DFT results

crystal & system & functional & remark & result \\
\hline
amorphous InGaZnO4 of low density (5.53 g/cm³) & H that isn't a hydroxyl's at an O vacancy holding one H (charge 0; with one electron trapped on metals) & HSE06 on r²SCAN geometries & not checked against measurements; a learned potential made the glass; such forms are almost never the stable ones; most sites may ionize in a larger cell; some sites aren't minima in HSE06 & isotropic ¹H hyperfine coupling (mean over the 6 sites where it's bonded to 1 In and 1 Zn) 92 MHz; isotropic ¹H hyperfine coupling (mean over the 3 sites where it's bonded to 2 Zn) 115 MHz \\
a-InGaO (In:Ga = 1:2) & H atom (neighbours Ga at 1.66 Å (which has 4 O), In at 2.10 Å (6 O); nearest O at 2.53 and 2.60 Å) at an O vacancy holding one H (charge 0; as H on metal; the missing O was bonded to 2 In and 2 Ga; nearest metals Ga at 1.7 Å, Ga at 2.3 Å, In at 2.4 Å, In at 2.6 Å and Ga at 3.6 Å) & HSE06 on r²SCAN geometries & not checked against measurements; a learned potential made the glass; it may ionize in a larger cell; this form is never the stable one in HSE06 & isotropic ¹H hyperfine coupling 8.0 MHz; principal ¹H hyperfine value (smallest in size) 7.2 MHz; principal ¹H hyperfine value (middle in size) 7.3 MHz; principal ¹H hyperfine value (largest in size) 9.4 MHz \\